First-principles data

Task: estimate the r²SCAN result for an O atom (bonded to 1 Ga and 3 Zn; 3.05 Å from the defect) at interstitial H (charge -1; as H on metal; nearest metals Ga at 1.6 Å, Zn at 2.0 Å, Zn at 2.1 Å, Zn at 3.2 Å and Zn at 3.3 Å) in amorphous In-Ga-Zn oxide (In:Ga:Zn = 1:3:6) (remark: not checked against measurements; a learned potential made the glass; usually not the lowest form at this charge; without the cell's charged background, about 0.2 eV higher per unit of positive charge; with the core hole its sign may differ).
Answer: initial-state O 1s binding-energy shift (relative to its element's mean in the defect-free film) -0.39 eV and initial-state O 1s binding-energy shift (relative to the same atom without the defect) 0.09 eV

Q: What does LDA give for wurtzite AlN with Nd on 16.7% of the cation sites (stress-free, one quasi-random Al40Nd8N48 cell) (remark: not checked against measurements)?
A: The lattice constant a is 3.218 Å and the lattice constant c is 5.110 Å.

Task: estimate the PBEsol (partly with r2SCAN force constants) + T-matrix and Boltzmann transport result for In on C's site in C (Fd-3m) (charge +1, 2 unpaired electrons, no free-carrier scattering, 1e20 defects/cm³) (remark: the same calculation in r2SCAN missed its lab check on dopants that give free carriers; leaves out scattering by the defect's spin or reorientation; rough, as its spin state depends on the k-points).
Answer: mean phonon-defect scattering rate from the force-constant change alone (4 THz) 2.2 ns⁻¹, mean phonon-defect scattering rate from the force-constant change alone (6 THz) 14 ns⁻¹, mean phonon-defect scattering rate from the force-constant change alone (8 THz) 67 ns⁻¹, mean phonon-defect scattering rate from the force-constant change alone (12 THz) 320 ns⁻¹, mean phonon-defect scattering rate from the force-constant change alone (16 THz) 230 ns⁻¹ and mean phonon-defect scattering rate from the force-constant change alone (24 THz) 120 ns⁻¹

Task: estimate the RPBE-D3//r2SCAN+rVV10 result for ClF3(ads) on Si0.5Ge0.5(100)-(2×1)-H, with two H per dimer, one on each atom (coverage 0.82 per nm², reacted: split into Cl (on Si) and 3 × F (on Si), 3 Cl-F bonds opened) (remark: not checked against measurements; one random arrangement of the alloy; other products may be lower).
Answer: reactive adsorption energy from the gas (negative if exothermic) -8.91 eV

Task: estimate the r²SCAN result for an O atom (bonded to 1 In and 3 Zn; 3.14 Å from the defect) at interstitial H (charge +1; as a hydroxyl; nearest metals Zn at 2.4 Å, Ga at 2.5 Å, Zn at 2.7 Å, Zn at 2.7 Å and Zn at 2.7 Å) in amorphous In-Ga-Zn oxide (In:Ga:Zn = 1:1:4) (remark: not checked against measurements; a learned potential made the glass; includes a lasting rearrangement of the glass; without the cell's charged background, about 0.2 eV higher per unit of positive charge; with the core hole its sign may differ).
Answer: initial-state O 1s binding-energy shift (relative to its element's mean in the defect-free film) 0.17 eV and initial-state O 1s binding-energy shift (relative to the same atom without the defect) -0.15 eV

Q: What does r²SCAN give for zinc oxide (P63mc) (wurtzite phase, under pure shear stress on the (11-22) plane in the [11-2-3] direction)?
A: The strain energy (at 1.4% shear strain) is 0.4 meV/atom, the strain energy (at 3.5% shear strain) is 2.2 meV/atom, the strain energy (at 7% shear strain) is 8.6 meV/atom, the strain energy (at 10.5% shear strain) is 18.8 meV/atom, the strain energy (at 14% shear strain) is 32.2 meV/atom and the strain energy (at 15.9% shear strain) is 40.3 meV/atom.

Q: What does HSE06 give for Sr2Rh5B4 (Fmmm) (relaxed using the r2SCAN functional, a the shortest axis and c the longest)?
A: The product ρλ of resistivity and mean free path (constant mean free path, along a) is 20.1 ×10⁻¹⁶ Ω m², the product ρλ of resistivity and mean free path (constant mean free path, along b) is 22.6 ×10⁻¹⁶ Ω m², the product ρλ of resistivity and mean free path (constant mean free path, along c) is 20.2 ×10⁻¹⁶ Ω m² and the product ρλ of resistivity and mean free path (constant mean free path, from the conductivity's mean over directions) is 20.9 ×10⁻¹⁶ Ω m².

Q: What does r2SCAN+rVV10 on rescaled r2SCAN geometries give for O bound to the Au vacancy in purple plague (Fm-3m) (O coordinated by 3 Al) (remark: not checked against measurements)?
A: The binding energy of interstitial O to the vacancy (positive if they attract, without zero-point energy) is 2.04 eV and the binding energy of interstitial O to the vacancy (positive if they attract, with zero-point energy from r2SCAN) is 2.04 eV.

Task: estimate the rev-vdW-DF2 result for the reaction HMe-amd* → Me-amd* + H* on Ni/Si-terminated NiSi(111) (HMe-amd: N,N'-dimethylacetamidine, Me-amd: N,N'-dimethylacetamidinate).
Answer: N-H distance in the transition state (breaking bond) 1.49 Å, magnitude of the transition state's imaginary frequency (rigid slab) 1146 cm-1, net Bader charge on the adsorbate in the transition state -1.77 e and zero-point correction to the forward barrier -0.22 eV

Q: What does B2GP-PLYP-D3(BJ)//ωB97X-D3(BJ) give for the gas-phase electron-impact dissociative ionization e + WOCl4(OH2) → WCl4(OH2)⁺ + O + 2e (remark: not checked against measurements)?
A: The thermochemical threshold energy at 0 K is 13.88 eV.

Q: What does optB88-vdW//r2SCAN+rVV10 give for the reaction O-H* + hexyne → O-(hexyne·H)* (hexyne = 3-hexyne) on TiN(111) ending in a complete oxygen layer at the would-be nitrogen sites, with every third O atom bonded to H (0.93 nm² supercell) (remark: r2SCAN+rVV10 missed its lab check on barriers; a higher saddle may lie on the way; its electronic state is in doubt)?
A: The activation barrier (from the adsorbed state) is 0.91 eV and the transition-state energy (relative to the separated reactants) is -0.07 eV.

Task: estimate the r2SCAN+rVV10//rev-vdW-DF2 result for the reaction B2* → 2 B* on Si-terminated tetragonal WSi2(112) (remark: the same calculation in rev-vdW-DF2 missed its lab check; the surface itself rearranges; the barrier may be too low, as DFT didn't follow the whole path).
Answer: activation barrier from the adsorbed reactant 1.72 eV